Ac$_2$H$_4$Se (R-3m) / r²SCAN / ΔH$_f$ -1.2 eV atom⁻¹
CuPuBr6 (C2/m) / r²SCAN+rVV10 / ΔH$_f$ -1.1 eV atom⁻¹
Y$_3$CoIn$_3$Sn$_2$ (P-62m) / r²SCAN / ΔH$_f$ -0.6 eV atom⁻¹
PbErInCl$_6$ (P-31c) / r²SCAN+rVV10 / ΔH$_f$ -1.9 eV atom⁻¹